Simulation summary

Task: estimate the r2SCAN+rVV10 result for a free-standing (110) slab of polar orthorhombic (Pca21) ZrO2 with 8 cation layers (polar c axis, coverage of 1 HCl per 37 Å² on each face) (remark: not checked against measurements).
Answer: separation of cation layers 1 and 2 (layer 1 outermost, mean of the two faces) 1.475 Å, separation of cation layers 2 and 3 (layer 1 outermost, mean of the two faces) 2.120 Å, separation of cation layers 3 and 4 (layer 1 outermost, mean of the two faces) 1.571 Å and separation of cation layers 4 and 5 (layer 1 outermost, mean of the two faces) 2.075 Å